Calculated properties

- Y₂Au₃Zn₄Al intermetallic (No. 115): DFT (r2SCAN) Y 4d electron count per atom (filled states) 2.3, yttrium 4d band centre (filled states only, Fermi level at zero) -2.42 eV, Au 5d electron count per atom (filled states) 9.7, gold 5d band centre (filled states only, Fermi level at zero) -5.21 eV, Zn 3d electron count per atom (filled states) 10, zinc 3d band centre (filled states only, Fermi level at zero) -7.59 eV
- barium lanthanum antimonide (BaLa₄Sb₅) (No. 71): r2SCAN+rVV10 λ_dip (reflectance) 540 nm, reflectance at the dip minimum 29 %
- Cs₂PoI₄ (No. 139): hybrid DFT (HSE06) computed minimum vertical gap between the valence and conduction bands 2.37 eV, computed SOC-corrected band gap 2.45 eV, computed spin-orbit-corrected direct band-gap energy 2.52 eV
- vanadium molybdenum gallium carbide (V₄Mo₂Ga₃C₃) (No. 15): DFT (r2SCAN) enthalpy of formation -0.44 eV per atom
- YHfIn intermetallic (No. 129): DFT (r2SCAN) enthalpy of formation -0.34 eV per atom
- BaYCo4O7 (Cmc21): r2SCAN+U m*h,a 2.4 m₀, mh* (∥ c) 5.4 m₀
- Ta3GaN (Cmcm): DFT (r2SCAN) distance between the nearest tantalum and nitrogen atoms 2.12 Å, distance between the nearest tantalum and gallium atoms 2.64 Å
- LaMgPd₂Ga₂ intermetallic (No. 164): DFT (r2SCAN) PDOS(EF) of lanthanum 5d orbitals per eV per atom of La 0.78, PDOS(EF) of lanthanum 4f orbitals per eV per atom of La 0.10, PDOS(EF) of palladium 4d orbitals per eV per atom of Pd 0.19, PDOS(EF) of gallium 4s orbitals per eV per atom of Ga 0.040, PDOS(EF) of gallium 4p orbitals per eV per atom of Ga 0.60
- TiV₂Rh intermetallic (No. 216): DFT (r2SCAN) net spin moment 0.20 Bohr magnetons per atom
- AmB₂O₄Cl (No. 2): DFT (r2SCAN) electron effective mass m* along a direction tilted 16° from the reciprocal axis b* 18 m₀, conduction-band effective mass at 15° from the a axis 33 m₀
- Sr2Rh2Zn3 (C2/m): DFT (r2SCAN) reflectivity for light of wavelength 450 nm 49 %, reflectivity for light of wavelength 550 nm 53 %, reflectivity for light of wavelength 633 nm 55 %, reflectivity for light of wavelength 650 nm 56 %
- Ag4Zn3Ga (P4/mmm): DFT (r2SCAN) hyperbolic spectral bandwidth Δ(ħω) 0.00 eV, avg. Im ε_inter for λ from 800 to 2500 nm 28
- cesium sodium cerium bromide (CsNa₂CeBr₆) (No. 146): r2SCAN+U net spin moment 0.10 Bohr magnetons per atom
- zirconium nickel germanide (Zr₂Ni₆Ge) (No. 164): DFT (r2SCAN) Zr 4d electron count per atom (filled states) 3.1, zirconium 4d band centre (filled states only, Fermi level at zero) -2.83 eV, Ni 3d electron count per atom (filled states) 8.8, nickel 3d band centre (filled states only, Fermi level at zero) -2.21 eV, Ge 4s electron count per atom (filled states) 1.4, germanium 4s band centre (filled states only, Fermi level at zero) -10.07 eV
- Cs2ZrI2Br4 (I4/mmm): r2SCAN+rVV10 average QTAIM atomic volume of Cs 38.7 Å³, average QTAIM atomic volume of Zr 13.1 Å³, average QTAIM atomic volume of I 47.6 Å³, average QTAIM atomic volume of Br 39.0 Å³
- RbScGeBr₆ (No. 149): hybrid DFT (HSE06) computed minimum vertical gap between the valence and conduction bands 3.82 eV, computed SOC-corrected band gap 3.72 eV
- YbMoO4Cl (P-1): DFT (r2SCAN) VB effective density of states at 300 K 5.2e+20 cm⁻³, splitting between the top valence band and the next same-spin band 0.03 eV, energy spacing ΔE between the α- and β-spin valence-band tops 0.00 eV
- Ca₂Au₂In₃ intermetallic (No. 12): DFT (r2SCAN) CIELAB lightness 84, CIELAB a* (+ red, − green) 1, CIELAB b* (+ yellow, − blue) 2, chroma in the CIE L*a*b* colour space 3
- Pb₂Gd₂O₇ pyrochlore: DFT (r2SCAN) AFM–PM transition temperature TN 0.32 K, T_MFA 3.9 K, paramagnetic Curie temperature θp -12 K, magnon bandwidth 0.56 meV
- HgGa₂TeS₃ (No. 1): r2SCAN+rVV10 average QTAIM atomic volume of Hg 25.5 Å³, average QTAIM atomic volume of Ga 13.8 Å³, average QTAIM atomic volume of Te 35.8 Å³, average QTAIM atomic volume of S 28.3 Å³
- C₂₀H₁₄CuN₁₀O₁₄S₄ (No. 2): r2SCAN+rVV10 shifted to the HSE06 gap computed excess of the optical onset over the energy gap 0.20 eV, direct-transition absorption onset at α = 10 × 10⁴ cm⁻¹ 3.34 eV, α_direct at λ = 589 nm 0.00 per μm, theoretical maximum power conversion efficiency of a 0.5 μm thick solar cell from direct absorption 5.9 %
- UMnAl₂ intermetallic (No. 63): DFT (r2SCAN) zz component of the Mn electric-field-gradient tensor in its principal axis system 9.30 ×10²¹ V/m², ηQ(Mn) 0.37, magnitude of the Mn quadrupole coupling constant 74.2 MHz, highest-frequency Mn NQR line 21.7 MHz, zz component of the Al electric-field-gradient tensor in its principal axis system 0.76 ×10²¹ V/m², ηQ(Al) 0.51
- HfOSe (No. 198): DFT (r2SCAN) bulk elastic modulus 141 GPa
- CaMgZnGa₂ intermetallic (No. 119): DFT (r2SCAN) λ_dip (reflectance) 410 nm, reflectance at the dip minimum 44 %